Zr3Ru5Si2 (P4/mbm), 99Ru Mössbauer spectrum; r2SCAN; mean isomer shift against Ru metal: -0.25 mm/s
Sc2Ru3Ga3 (Pmmm), 99Ru Mössbauer spectrum; r2SCAN; mean isomer shift against Ru metal: -0.38 mm/s
LaRuZn (P-62m), 99Ru Mössbauer spectrum; r2SCAN; mean isomer shift against Ru metal: -0.13 mm/s
Ta4VRu3 (P4/mmm), 99Ru Mössbauer spectrum; r2SCAN; mean isomer shift against Ru metal: 0.03 mm/s
SmRu2 (P63/mmc), 99Ru Mössbauer spectrum; r2SCAN; mean isomer shift against Ru metal: 0.12 mm/s
Zr2Ru5ZnSi2 (P4/mbm), 99Ru Mössbauer spectrum; r2SCAN; mean isomer shift against Ru metal: -0.35 mm/s
Ru6ZnP4 (P-6m2), 99Ru Mössbauer spectrum; r2SCAN; mean isomer shift against Ru metal: -0.45 mm/s
Mo2Ru5SiB2 (P4/mbm), 99Ru Mössbauer spectrum; r2SCAN; mean isomer shift against Ru metal: -0.19 mm/s
Sc2Ru3Si4 (C2/c), 99Ru Mössbauer spectrum; r2SCAN; mean isomer shift against Ru metal: -0.33 mm/s
MgRu6Ga5 (Immm), 99Ru Mössbauer spectrum; r2SCAN; mean isomer shift against Ru metal: -0.55 mm/s
Zr2Ru5Si2Sb (P4/mbm), 99Ru Mössbauer spectrum; r2SCAN; mean isomer shift against Ru metal: -0.41 mm/s
Sc2HfRu3Ge3 (Amm2), 99Ru Mössbauer spectrum; r2SCAN; mean isomer shift against Ru metal: -0.38 mm/s
Nb2Ru2SbAs (Pm), 99Ru Mössbauer spectrum; r2SCAN; mean isomer shift against Ru metal: -0.21 mm/s
Nb2VRu3 (P4/mmm), 99Ru Mössbauer spectrum; r2SCAN; mean isomer shift against Ru metal: 0.07 mm/s
VRu2Ir (P1), 99Ru Mössbauer spectrum; r2SCAN; mean isomer shift against Ru metal: 0.01 mm/s
TaRu5 (P-62m), 99Ru Mössbauer spectrum; r2SCAN; mean isomer shift against Ru metal: 0.02 mm/s
Ru5Ga4Ge (P4/mmm), 99Ru Mössbauer spectrum; r2SCAN; mean isomer shift against Ru metal: -0.60 mm/s
Y4Ru3Pd (P4/mmm), 99Ru Mössbauer spectrum; r2SCAN; mean isomer shift against Ru metal: -0.19 mm/s
V5WRu4 (P4/mmm), 99Ru Mössbauer spectrum; r2SCAN; mean isomer shift against Ru metal: 0.07 mm/s
CrRu2 (Cm), 99Ru Mössbauer spectrum; r2SCAN; mean isomer shift against Ru metal: 0.08 mm/s
Nb4MnRu3 (P4/mmm), 99Ru Mössbauer spectrum; r2SCAN; mean isomer shift against Ru metal: 0.05 mm/s
Hf5Ru4Ag (P4/mmm), 99Ru Mössbauer spectrum; r2SCAN; mean isomer shift against Ru metal: -0.06 mm/s
Hf5Ru4In (P4/mmm), 99Ru Mössbauer spectrum; r2SCAN; mean isomer shift against Ru metal: -0.05 mm/s
Nb3Ru4Al (P4/mmm), 99Ru Mössbauer spectrum; r2SCAN; mean isomer shift against Ru metal: -0.09 mm/s
Ta3MnRu4 (Pmmm), 99Ru Mössbauer spectrum; r2SCAN; mean isomer shift against Ru metal: -0.08 mm/s
CsRb2RuCl6 (R-3m), 99Ru Mössbauer spectrum; r2SCAN+rVV10; mean isomer shift against Ru metal: -0.65 mm/s
Na2RuO3 (C2/c), 99Ru Mössbauer spectrum; r2SCAN; mean isomer shift against Ru metal: -0.30 mm/s